Computed values

Q: What does DFT (PBEsol) give for Zr2Rh4AlSb (space group R-3m)?
A: The ΔH_f is -0.83 eV atom⁻¹.

Task: estimate the SevenNet-l3i5 (machine-learned potential) result for P1 Te3 Y4 (space group Pm-3m, cubic).
Answer: ΔH_f -1.36 eV atom⁻¹